DFT results

| crystal | symmetry | system | method | remark | surface energy [J/m2] |
|---|---|---|---|---|---|
| LaBiO2Se | P21/m | (010) surface, 8.1 Å film | SevenNet-l3i5 (machine-learned potential) | - | 0.51 |
| intermetallic YNi4GaAl2(11-20) | R-3m, no. 166 | 6.0-Å-thick slab | SevenNet-l3i5 (machine-learned potential) | - | 1.32 |
| intermetallic Ag2ZnIn(100) | I4/mmm, no. 139 | 6.2-Å-thick slab | GAM | doubtful: it includes the strain energy of another functional's geometry | 0.68 |
| intermetallic Ni4Cu3(100) | I4/mmm, no. 139 | 3.7-Å-thick slab | HSE06 hybrid DFT | doubtful: it includes the strain energy of another functional's geometry | 1.42 |
| Ba2Se3 (barium selenide) | P-1, no. 2 | (001) slab, 19.5-Å-thick slab | DFT (PBEsol) | - | 0.27 |
| hafnium mononitride(10-10) | P63/mmc, no. 194 | 5.4-Å-thick slab | HISS | doubtful: it includes the strain energy of another functional's geometry | 2.08 |
| intermetallic TiVFeCo(110) | F-43m, no. 216 | 8.2-Å-thick slab | SevenNet-0 (machine-learned potential) | - | 1.56 |
| lead hafnate(11-20) | R-3, no. 148 | 11.3-Å-thick slab | vdW-DF2 | doubtful: it includes the strain energy of another functional's geometry | 0.82 |
| intermetallic WMo10(100) | C2/m, no. 12 | 4.8-Å-thick slab | MACE-MPA-0 (machine-learned potential) | - | 2.85 |
| intermetallic RuRh3(311) | Pm-3m, no. 221 | 9.1-Å-thick slab | r2SCAN meta-GGA | - | 2.82 |
| heazlewoodite (trinickel disulfide) | - | (0001) slab, 4.7-Å-thick slab | DFT (PBEsol) | - | 1.54 |
| Nb3Ga2C (niobium gallium carbide) | P4132, no. 213 | (001) slab, 5.3-Å-thick slab | r2SCAN meta-GGA | - | 2.50 |